{"compound": "Tl₃CuI₄", "space_group": "I4̄3m", "method": "r2SCAN", "optical permittivity ε_opt": 6.27}
{"compound": "α-Bi₂Ti₄O₁₁", "method": "HSE06", "optical permittivity ε_opt": 5.38, "lowest zone-centre optical mode frequency [cm^-1]": 48, "ω_max(Γ) with LO–TO splitting [cm^-1]": 977}
{"compound": "MoTe₂O₇", "space_group": "P2₁/c", "method": "r2SCAN", "optical permittivity ε_opt": 4.39, "frequency of the lowest-lying optical mode [cm^-1]": 40, "ω_max(Γ) with LO–TO splitting [cm^-1]": 949, "highest principal index of refraction": 2.18, "largest principal component of the Born dynamical charge on molybdenum [e]": 6.46}
{"compound": "scheelite-type AgReO₄", "method": "r2SCAN", "optical permittivity ε_opt": 4.52}
{"compound": "Ag₂ZnTiS₄", "space_group": "I4̄", "method": "r2SCAN", "optical permittivity ε_opt": 7.63}
{"compound": "CaPbPoTe", "space_group": "P4/mmm", "method": "r2SCAN", "optical permittivity ε_opt": 16.76}
{"compound": "YBiO₂Se", "space_group": "I4mm", "method": "r2SCAN", "optical permittivity ε_opt": 7.61, "lowest zone-centre optical mode frequency [cm^-1]": 69, "ω_max(Γ) with LO–TO splitting [cm^-1]": 549, "average frequency ω_avg of the polar lattice vibrations [cm^-1]": 82}
{"compound": "BiSbSeS2", "space_group": "R3m", "method": "r2SCAN", "optical permittivity ε_opt": 14.88}
{"compound": "KSbS₂", "space_group": "C2/c", "method": "r2SCAN", "optical permittivity ε_opt": 5.32}
{"compound": "MgIn₂Se₄", "space_group": "P2₁/m", "method": "r2SCAN", "optical permittivity ε_opt": 6.37}
{"compound": "NaAlF₄", "space_group": "Cmcm", "method": "r2SCAN", "optical permittivity ε_opt": 1.84, "frequency of the lowest-lying optical mode [cm^-1]": 119, "ω_max(Γ) with LO–TO splitting [cm^-1]": 795, "dielectric factor 1/ε∞ − 1/ε0 in the Fröhlich coupling": 0.379}
{"compound": "wurtzite LiBr", "space_group": "P63mc", "method": "r2SCAN", "optical permittivity ε_opt": 2.65, "lowest zone-centre optical mode frequency [cm^-1]": 46, "ω_max(Γ) with LO–TO splitting [cm^-1]": 381, "average frequency ω_avg of the polar lattice vibrations [cm^-1]": 285, "experiment": "LiBr (Fm-3m): electronic permittivity = 3.16 (square of refractive index)"}
{"compound": "layered perovskite La₂Ti₂O₇", "space_group": "P2₁", "method": "r2SCAN", "optical permittivity ε_opt": 5.17, "lowest zone-centre optical mode frequency [cm^-1]": 37, "ω_max(Γ) with LO–TO splitting [cm^-1]": 822, "average frequency ω_avg of the polar lattice vibrations [cm^-1]": 80}
{"compound": "Fr₂YAcS₄", "space_group": "R3̄m", "method": "r2SCAN", "optical permittivity ε_opt": 4.48, "frequency of the lowest-lying optical mode [cm^-1]": 32, "highest phonon frequency [cm^-1]": 277}
{"compound": "ordered MoSe₁.₅S₀.₅", "space_group": "P6̄m2", "method": "r2SCAN", "optical permittivity ε_opt": 10.95}
{"compound": "NaMoO₂(AsO₄)", "space_group": "Pca2₁", "method": "r2SCAN", "optical permittivity ε_opt": 3.31, "lowest zone-centre optical mode frequency [cm^-1]": 44, "ω_max(Γ) with LO–TO splitting [cm^-1]": 995, "average frequency ω_avg of the polar lattice vibrations [cm^-1]": 195}
{"compound": "Cd(IO₃)₂", "space_group": "P2₁", "method": "PBEsol", "optical permittivity ε_opt": 4.37, "lowest zone-centre optical mode frequency [cm^-1]": 55, "ω_max(Γ) with LO–TO splitting [cm^-1]": 783, "average frequency ω_avg of the polar lattice vibrations [cm^-1]": 150}
{"compound": "Cs₂PtTe₂", "space_group": "Immm", "method": "r2SCAN", "optical permittivity ε_opt": 6.21}
{"compound": "NaLaO₂", "space_group": "I4₁/amd", "method": "r2SCAN", "optical permittivity ε_opt": 3.64, "frequency of the lowest-lying optical mode [cm^-1]": 79, "ω_max(Γ) with LO–TO splitting [cm^-1]": 556, "Na vibrational wavenumber (in phase with its own images) [cm^-1]": 189}
{"compound": "wurtzite MgSe", "space_group": "P63mc", "method": "r2SCAN", "optical permittivity ε_opt": 4.23, "lowest zone-centre optical mode frequency [cm^-1]": 60, "ω_max(Γ) with LO–TO splitting [cm^-1]": 343, "experiment": "MgSe (rock-salt, Fm-3m): electronic permittivity = 5.95"}
{"compound": "LiTi₂N₃", "space_group": "Immm", "method": "r2SCAN", "optical permittivity ε_opt": 13.23, "lowest zone-centre optical mode frequency [cm^-1]": 136, "ω_max(Γ) with LO–TO splitting [cm^-1]": 731, "average frequency ω_avg of the polar lattice vibrations [cm^-1]": 156}
{"compound": "BaHf(BO3)2", "space_group": "R-3", "method": "r2SCAN", "optical permittivity ε_opt": 3.22}
{"compound": "rock-salt CuBr", "method": "r2SCAN", "optical permittivity ε_opt": 6.90, "lowest zone-centre optical mode frequency [cm^-1]": 34, "ω_max(Γ) with LO–TO splitting [cm^-1]": 115, "average frequency ω_avg of the polar lattice vibrations [cm^-1]": 34, "experiment": "CuBr (F-43m): electronic permittivity = 4.08 (square of refractive index)"}
{"compound": "Ba₃WO₆", "space_group": "P2₁/c", "method": "HSE06", "optical permittivity ε_opt": 3.96, "lowest zone-centre optical mode frequency [cm^-1]": 57, "ω_max(Γ) with LO–TO splitting [cm^-1]": 803}
{"compound": "LiSrLaCl₆", "space_group": "P3", "method": "r2SCAN", "optical permittivity ε_opt": 3.37}
{"compound": "RbAg7S4", "space_group": "P4/n", "method": "r2SCAN", "optical permittivity ε_opt": 7.62, "lowest zone-centre optical mode frequency [cm^-1]": 15, "ω_max(Γ) with LO–TO splitting [cm^-1]": 300}
{"compound": "BiTaO4", "space_group": "C2/c", "method": "HSE06", "optical permittivity ε_opt": 5.09, "lowest zone-centre optical mode frequency [cm^-1]": -42, "ω_max(Γ) with LO–TO splitting [cm^-1]": 914}
{"compound": "Hg₂NBr", "space_group": "P6₃/mmc", "method": "r2SCAN", "optical permittivity ε_opt": 4.82}
{"compound": "MgNbC₂O₅", "space_group": "C2/m", "method": "r2SCAN", "optical permittivity ε_opt": 3.84}
{"compound": "Ca2SbO3(OH)3", "space_group": "Cm", "method": "r2SCAN", "optical permittivity ε_opt": 2.95, "lowest zone-centre optical mode frequency [cm^-1]": 79, "ω_max(Γ) with LO–TO splitting [cm^-1]": 3003, "average frequency ω_avg of the polar lattice vibrations [cm^-1]": 321}
{"compound": "CsLuF₄", "space_group": "Cmcm", "method": "r2SCAN", "optical permittivity ε_opt": 2.07, "lowest zone-centre optical mode frequency [cm^-1]": 45, "ω_max(Γ) with LO–TO splitting [cm^-1]": 536}
{"compound": "Tc₆Sn₂Sb₃As₉", "space_group": "C2", "method": "r2SCAN", "optical permittivity ε_opt": 24.45}